Calculated properties

compound  symmetry  case  theory  remark  result
spinel ZnIn₂O₄  -  -  PBEsol  doubtful  relative permittivity ε_r (electronic contribution, averaged over directions) 4.779; orientationally averaged refractive index in the long-wavelength limit 2.186
trigonal CaCdZnS₃  P3m1, No. 156  -2% biaxial strain in the (0001) plane  PBE  -  unit-cell parameter a 4.061 Å; length of lattice vector c 10.50 Å; density 3.475 g/cm^3; average nearest-neighbor distance 2.473 Å; shortest Cd–X distance (X in the first shell) 2.532 Å; maximum first-shell Cd–neighbour separation r_max 2.544 Å
orthorhombic Li₂HOCl  Pnma, No. 62  +2.4% biaxial strain in the (001) plane  HSE06@PBE  -  calculated direct band gap 6.888 eV
SnSb₂Te₄  -  nanosheet, +3% uniaxial strain in its plane, at right angles to a shortest lattice vector  PBE0@PBE  -  CBM depth below vacuum 4.1 eV
Cs2TlBiBr6  Fm-3m  -0.75% biaxial strain in the (001) plane  PBE  -  strain energy per atom 0.629 meV atom⁻¹; mean in-plane stress (negative in compression) -0.280 GPa
rhombohedral ScAl₃O₆  R3, No. 146  -1.5% biaxial strain in the (0001) plane  LDA  doubtful  hole effective mass m_h* harmonically averaged over directions 2.843 m_0
monoclinic Ge₂Si₅C₅  Cm, No. 8  -  revPBE+D3(BJ)  doubtful: it includes the strain energy of another functional's geometry  E_f 0.5 eV/atom
tetragonal ordered CuGe₀.₅Sn₀.₅O₂  P4mm, No. 99  -  rev-vdW-DF2  -  volume per atom 14 Å^3/atom